Simulation summary

Calculations on Ag2GaBSe4 in No. 82 with an optimally tuned hybrid (PBE-based) yield a tuned percentage of short-range HF exchange of 30.2 % and a Wannier spread Ω of the orbital used for tuning of 2.41 Å².
With an optimally tuned hybrid (PBE-based), we obtain for CdSiP2 in I-42d a tuned percentage of short-range HF exchange of 22.7 % and a Wannier spread Ω of the orbital used for tuning of 3.12 Å².